Simulation summary

RhAl3S6 in R-3 by LDA -> lowest optical phonon at the zone centre (negative if imaginary) 144.4 cm⁻¹
LiSeO3F in No. 12 by vdW-DF3-opt2 -> volume 13.6 Å³/atom